DFT results

With r2SCAN, we obtain for PuCeH₄ [P4/mmm, #123] an asymmetry parameter of the electric field gradient at H of 0.71.

With r2SCAN, we obtain for ZnPtBa₆ [P3̄1c, #163] an asymmetry parameter of the electric field gradient at Ba of 0.35, a principal component of the electric field gradient at the platinum site of 0.71 ×10²¹ V/m² and an asymmetry parameter of the electric field gradient at Pt of 0.00.

Calculations on MgNbAu2 [P4/mmm] with r2SCAN yield an asymmetry parameter of the electric field gradient at Au of 0.00, a magnitude of the Au quadrupole coupling constant of 29.7 MHz and an Au NQR frequency ν_NQR (highest line) of 14.9 MHz.

With r2SCAN, we obtain for PtPd₂Sr [R3̄m, #166] an asymmetry parameter of the electric field gradient at Pd of 0.11.

With r2SCAN, we obtain for In₂Pt₂PdZr₃Mg [Amm2, #38] an asymmetry parameter of the electric field gradient at Pd of 0.17.

With r2SCAN+rVV10, we obtain for AuTlCl₃ [C2/m, #12] an asymmetry parameter of the electric field gradient at Tl of 0.65.

With r2SCAN, we obtain for Ta5Nb2Pt [C2/m] an asymmetry parameter of the electric field gradient at Nb of 0.10, a principal component of the electric field gradient at the platinum site of 8.71 ×10²¹ V/m² and an asymmetry parameter of the electric field gradient at Pt of 0.16.

Calculations on Au₂RhCa₈ [C2/m, #12] with r2SCAN yield an asymmetry parameter of the electric field gradient at Rh of 0.13, a principal component of the electric field gradient at the gold site of -2.52 ×10²¹ V/m², an asymmetry parameter of the electric field gradient at Au of 0.46, a magnitude of the Au quadrupole coupling constant of 33.3 MHz and an Au NQR frequency ν_NQR (highest line) of 17.2 MHz.

Calculations on Au₂AgCuMg₂Sc₂ [P4̄m2, #115] with r2SCAN yield an asymmetry parameter of the electric field gradient at Mg of 0.22.

Calculations on the 193Ir Mössbauer spectrum of PtIrO4 [I41md] with r2SCAN yield an asymmetry parameter of the electric field gradient at Ir of 0.70.

Calculations on IrHfSc₂ [Cmcm, #63] with r2SCAN yield an asymmetry parameter of the electric field gradient at Hf of 0.85.

With r2SCAN, we obtain for Ba2NiPt4Ge3 [P-4m2] an asymmetry parameter of the electric field gradient at Ni of 0.02.